Computed values

When Zr4CO3 (space group #221) is calculated with r²SCAN, the formation energy per atom is -2.20 eV atom⁻¹.